compound & symmetry & case & functional & result \\
\hline
Ba3CaTe4 & Cmmm & - & optB88-vdW & ΔE_f -1.95 eV/atom \\
In2GaAlSb3As & P1 & -1% biaxial strain in the (001) plane & DFT-HSE06 & calculated band gap E_g 0.86 eV \\